Calculated properties

Q: What does DFT (PBEsol) give for Te3SeO8 [C2] (remark: doubtful: the cell and its end members may not have kept one structure)?
A: The energy of mixing from TeO2 and SeO2 in the P41212 structure is 2.342 meV/atom.